According to hybrid DFT (HSE06), Zr2SnMoTe8 [P2/m] (remark: not the ground state) has a computed band-gap energy of 0.00 eV.